Q: What does r2SCAN shifted to the HSE06 gap give for TiO2 in C2/m?
A: The refractive index along c* at a wavelength of 589 nm is 2.31, the n_a(589 nm) is 2.44 and the RI at 589 nm (along b) is 2.58.
Measurements on TiO2 (rutile, P42/mnm) find a refractive index of 2.616 (single crystal, at 589 nm, in the basal plane).

Task: estimate the r2SCAN shifted to the HSE06 gap+SOC result for Tl2CeU3O12 in #166.
Answer: ordinary index n_o at 589 nm (E ⊥ c) 2.11 and n_c(589 nm) 2.16

Q: What does r2SCAN meta-GGA give for YSc2PdO in #123?
A: The real part of the dielectric function at 633 nm is 2.2 and the imaginary relative permittivity (2nk) at 633 nm is 13.

Task: estimate the r2SCAN meta-GGA result for Mg2PdCu in #123.
Answer: C11 104 GPa, C12 81.8 GPa, C13 77.9 GPa, C33 110 GPa, C44 63.5 GPa and C66 65.2 GPa

Task: estimate the r2SCAN meta-GGA result for In5S5Br in #31.
Answer: energy spacing of the two uppermost valence bands 0.32 eV

Q: What does r2SCAN meta-GGA give for Ca2LaRhO6 in P21/c?
A: The μ_0M_s is 0.17 T and the spin polarization P at the Fermi energy is -100 %.

Q: What does r2SCAN+U give for CrTaO4 in #13?
A: The mean Bader charge on chromium atoms is 1.94 e, the mean Bader charge on tantalum atoms is 3.03 e and the mean Bader charge on oxygen atoms is -1.24 e.

Q: What does r2SCAN meta-GGA give for LiLuW2O8 in #13?
A: The atomic volume is 11.9 Å³/atom.

Q: What does r2SCAN meta-GGA give for Sr2Pt4Ga3Bi in #115?
A: The Pt 5d electron count per atom (filled states) is 9.1, the normalized first moment of the occupied Pt 5d projected density of states about E_F is -3.34 eV, the Ga 4s electron count per atom (filled states) is 1.4, the normalized first moment of the occupied Ga 4s projected density of states about E_F is -6.63 eV, the Ga 4p electron count per atom (filled states) is 2.3 and the normalized first moment of the occupied Ga 4p projected density of states about E_F is -3.31 eV.

Q: What does r2SCAN+rVV10 give for orthorhombic IrF6?
A: The average electron effective mass is 40.00 m₀.

Q: What does r2SCAN meta-GGA give for Ag2W2O7 in P-1?
A: The Pugh ratio (K/G) is 2.69, the v_l is 3.57 km/s, the sound velocity v_T (shear mode) is 1.78 km/s, the average sound velocity is 2.00 km/s, the Debye temperature is 249 K and the minimum lattice thermal conductivity is 0.69 W m-1 K-1.

Task: estimate the r2SCAN+rVV10 result for Mg2TeI2 in #166.
Answer: calculated lowest direct bandgap including spin-orbit interaction 2.80 eV

Task: estimate the r2SCAN meta-GGA result for NbVAl in #74.
Answer: absolute value of eQV_zz/h at the vanadium nucleus 3.58 MHz, highest-frequency V NQR line 0.751 MHz, principal EFG component V_zz at the Al site -2.54 ×10²¹ V/m², η of the EFG at Al 0.98, absolute value of eQV_zz/h at the aluminum nucleus 9.00 MHz and highest-frequency Al NQR line 2.39 MHz

Q: What does r2SCAN+U give for InCrCl2F in #123?
A: The energy above hull (E_hull) is 23 meV/atom and the density is 4.00 g/cc.

Q: What does r2SCAN+rVV10 give for TlCuI2Br6 in #2?
A: The energy above hull (E_hull) is 73 meV/atom, the cohesive energy of the solid is 2.13 eV/atom, the density is 5.31 g/cc and the ΔE_f with SOC is -0.293 eV/atom.

Task: estimate the r2SCAN meta-GGA result for RbNaPtP2 in #63.
Answer: m_h* along c 0.16 m₀, hole effective mass along [010] 3.2 m₀ and a-axis hole effective mass 11 m₀

Q: What does r2SCAN+rVV10 give for Cs2BaSn2Se4 in C2/m?
A: The principal EFG component V_zz at the Cs site is -5.27 ×10²¹ V/m², the η of the EFG at Cs is 0.84, the absolute value of eQV_zz/h at the cesium nucleus is 0.437 MHz, the highest-frequency Cs NQR line is 0.087 MHz, the principal EFG component V_zz at the Ba site is -8.32 ×10²¹ V/m² and the η of the EFG at Ba is 0.30.

Q: What does r2SCAN meta-GGA give for La2CuGa3 in #187?
A: The reflectivity for light of wavelength 450 nm is 42 %, the reflectivity for light of wavelength 550 nm is 47 %, the reflectivity for light of wavelength 633 nm is 50 % and the reflectivity for light of wavelength 650 nm is 52 %.

Task: estimate the r2SCAN meta-GGA result for YCo3Zn2 in #191.
Answer: Drude plasma energy ħΩ_p 4.42 eV, r.m.s. Fermi speed 5.84 ×10⁵ m/s, product of resistivity and mean free path 16.5 ×10⁻¹⁶ Ω m², minimum plasma frequency 3.41 eV, ω_p,max 5.94 eV and resistivity–mean free path product along the best axis 10.6 ×10⁻¹⁶ Ω m²

Q: What does r2SCAN meta-GGA give for Y2Ag3Ga in #25?
A: The Drude plasma energy ħΩ_p is 4.04 eV, the r.m.s. Fermi speed is 5.19 ×10⁵ m/s, the product of resistivity and mean free path is 17.1 ×10⁻¹⁶ Ω m², the minimum plasma frequency is 3.65 eV, the ω_p,max is 4.68 eV and the resistivity–mean free path product along the best axis is 13.4 ×10⁻¹⁶ Ω m².

Task: estimate the r2SCAN meta-GGA result for ZrTa2Ir2Ga2 in #166.
Answer: worst-axis resistivity scaling figure of merit ρ_0 × λ 119 ×10⁻¹⁶ Ω m²

Task: estimate the r2SCAN meta-GGA result for Sc(SO4)Cl in #129.
Answer: principal EFG component V_zz at the O site 14.0 ×10²¹ V/m², η of the EFG at O 0.08, absolute value of eQV_zz/h at the oxygen nucleus 8.66 MHz and highest-frequency O NQR line 2.60 MHz

Task: estimate the r2SCAN meta-GGA result for V12IrGe3 in #47.
Answer: formation energy from the elements -0.42 eV/atom

Task: estimate the r2SCAN shifted to the HSE06 gap result for K2Pd(NO3)4 in #14.
Answer: direct absorption onset at α = 1 μm⁻¹ 4.96 eV, calculated absorption onset relative to the band gap 0.90 eV, direct absorption onset at α = 10 μm⁻¹ 5.17 eV, linear absorption coefficient (direct transitions, 589 nm) 0.00 per μm and ideal solar cell efficiency η (thickness L = 0.5 μm, direct absorption) 0.0 %